Computed values

Formula & Space group & Method & Elastic stiffness constant C44 [GPa] & Poisson's ratio from the Hill-averaged bulk and shear moduli & Isotropic aggregate V_P [km/s] & Aggregate shear-wave velocity V_S [km/s] & Debye temperature Θ_D from the average sound velocity [K] \\
\hline
La2Y2In2O & I4/mmm, no. 139 & SevenNet-l3i5 (machine-learned potential) & 10.15 & 0.374 & 3.789 & 1.701 & 189.4 \\